Simulation summary

- monoclinic Ga2Al3O8 (space group C2/m, #12), point defect N_O (site 1 of 3), substituted fraction x = 1/16: DFT-LDA (remark: doubtful: it includes the strain energy of another functional's geometry) substitution energy 5.4 eV
- tetragonal SrIrCoSi2(100) surface (space group I-4m2, #119), t_film = 8.0 Å: optB88-vdW (remark: doubtful: it includes the strain energy of another functional's geometry) surface energy 1.7 J/m2
- monoclinic Hf2Se3Te (space group Cm, #8): rVV10 density of states within about 0.4 eV of the Fermi level 0.166 states/eV per atom
- rhombohedral TlAsTe2 (space group R3m, #160), neutral point defect V_Tl, 28-atom supercell, referenced to the pure elements: GGA-PBEsol formation energy 0.7 eV
- tetragonal BaTiO3 (space group P4mm), Mg substituting for Ti, 25% Mg: r²SCAN theoretical widest gap near the Fermi level 2.746 eV, theoretical gap between filled and empty levels 0.000 eV; vs expt.: undoped BaTiO3 (tetragonal, P4mm): band gap = 3.3 eV
- CaAs2 (space group Pnma), (010) surface, 9.4 Å film: r²SCAN electron affinity 3.0 eV
- monoclinic SnGeO4 (space group C2/m, #12), neutral point defect Ge_i, 36-atom simulation cell: DD-r2SCANH theoretical widest gap near the Fermi level 4.144 eV, theoretical gap between filled and empty levels 4.144 eV
- FrCs3CuBr3 (space group Amm2): HSE hole mass (harmonic mean over directions) 2.063 m_e, energy of mixing from Fr4CuBr3 and Cs4CuBr3 in the Cmmm structure -0.167 meV/atom
- CuHgInTe3 (space group Cm), (010) surface, 4.4 Å film: HISS electron affinity 3.4 eV
- orthorhombic LaTaN2O (space group Pmc21, #26): MACE-MPA-0 (machine-learned potential) formation energy -2.1 eV/atom
- tetragonal Mg2PdBi(110) surface (space group P4/mmm, #123), t_film = 4.6 Å: DFT-LDA work function 4.1 eV
- orthorhombic Zr5In(010) surface (space group Cmmm, #65), t_film = 6.8 Å: DFT-LDA (remark: doubtful: it includes the strain energy of another functional's geometry) surface energy 1.9 J/m2
- Co2CuSn4 (space group R-3m), (0001) surface, 8.7 Å film: HSE03 work function 4.2 eV
- rhombohedral Pt3In4 (space group R-3m, #166), point defect Mg_In (7-fold site), substituted fraction x = 1/16: r2SCAN+SOC density of states within about 0.4 eV of the Fermi level 0.391 states/eV per atom
- orthorhombic BeH2O2 (space group P212121, #19): GW (G0W0 from r2SCAN) theoretical widest gap near the Fermi level 8.770 eV, theoretical gap between filled and empty levels 8.770 eV
- akimotoite (MgSiO3), point defect Sb_Mg, substituted fraction x = 1/14: HSE theoretical widest gap near the Fermi level 2.386 eV, theoretical gap between filled and empty levels 2.180 eV, net spin moment of the cell 1 μB, largest spin moment on one atom 0.216 μB; vs expt.: undoped MgSiO3 (enstatite, Pbca): band gap = 8.8 eV (300 K, normal-incidence specular reflectance)
- hexagonal HfZr7N8 (space group P-6m2, #187), point defect S_N (site 1 of 4), 12.5% S substitution: WC density of states within about 0.4 eV of the Fermi level 0.327 states/eV per atom
- L12 Pt3Sn(111) surface (space group Pm-3m, #221), t_film = 11.6 Å: DFT-LDA (remark: doubtful: it includes the strain energy of another functional's geometry) surface energy 1.7 J/m2
- ilmenite-type ZnSnO3 (space group R-3), (10-11) surface, 13.1 Å film: rigid-ion Morse (force field) surface energy 2.5 J/m2
- monoclinic NaNiO2(010) surface (space group P21/c, #14), t_film = 6.0 Å: r2SCAN+rVV10 ionization energy 4.3 eV
- cubic ScCu4In (space group F-43m, #216), point defect Zn_Cu, substituted fraction x = 1/16: HSE03 density of states within about 0.4 eV of the Fermi level 0.265 states/eV per atom
- trigonal WMo2AlN4 (space group P3m1, #156), neutral point defect H_i, 32-atom supercell, referenced to the pure elements: optPBE-vdW (remark: doubtful: it includes the strain energy of another functional's geometry) formation energy -0.3 eV
- RuNi4Al5 (space group P4/mmm): GGA-PBEsol formation energy -0.7 eV/atom
- chalcopyrite CdSiAs2: DFT-LDA theoretical widest gap near the Fermi level 0.432 eV, theoretical gap between filled and empty levels 0.432 eV; vs expt.: band gap = 1.55 eV (chalcopyrite, 298 K, direct)